Simulation summary

According to LDA (VWN), AgCdF3 (space group Pm-3m) has an electron effective mass of 0.41 mₑ. According to r2SCAN+SOC, AuNi2InSn4 (space group P-3m1) ((11-20)-plane biaxial strain: -1%) has a DOS near EF (about ±0.2 eV) of 0.391 states/eV per atom.